1. BaPdAgBiSb (space group Pma2, orthorhombic), P = 3 GPa: DFT-r2SCAN maximum first-shell Pd–neighbour separation r_max 2.804 angstrom, (V − V0)/V0 -4.205 %